Computed values

Q: What does PBEsol give for K2MgH3F [Immm] (at 3 GPa)?
A: The volume is 14 Å³ per atom.

Task: estimate the HSE06 result for STa [I4_1md, no. 109].
Answer: calculated band gap 0.0 eV

Task: estimate the evGW0@r²SCAN result for Si3Sn [P-4m2, no. 115] (-1.5% [100] uniaxial strain).
Answer: calculated band gap 0.6 eV

Q: What does r²SCAN give for MoP [P-6m2] (-1.5% biaxial strain in the (11-20) plane)?
A: The density of states within about 0.2 eV of the Fermi level is 0.381 states/eV per atom, the mean Fermi velocity is 6.287 10⁵ m/s, the energy relative to the unstrained cell is 9.879 meV/atom and the mean in-plane stress, positive in tension is -7.445 GPa.

Q: What does PBEsol give for HgBeZn2S4 [R3m]?
A: The lowest optical phonon at the zone centre (negative if imaginary) is 27.85 cm⁻¹.

Q: What does HSE06 give for Co2Ga5La [Immm, no. 71]?
A: The volume is 17 Å³ per atom.

Q: What does M06-SX give for HRbS [Cmcm, no. 63] (at p = 4.5 GPa)?
A: The calculated band gap is 4.3 eV.

Q: What does MACE-MPA-0 (machine-learned potential) give for BrH4ILiNaO2 [Pm, no. 6]?
A: The energy of formation is -1.3 eV per atom.

Q: What does r²SCAN give for HfMgO6ScY [R3, no. 146] (remark: doubtful: two programs disagree under PBEsol)?
A: The hole mass (harmonic mean over directions) is 2.551 m_e.

Q: What does r²SCAN+rVV10 give for O6Sn2Ti [P-31m, no. 162]?
A: The volume is 11 Å³ per atom.

Task: estimate the HSE06 result for AlCaF6 [Fm-3m, no. 225] (+1.5% strain along [111], no Poisson relaxation) (remark: without LO-TO splitting).
Answer: top optical phonon 575 cm⁻¹

Task: estimate the LDA result for AlO6ScSr2 [Fm-3m, no. 225].
Answer: volume 12 Å³ per atom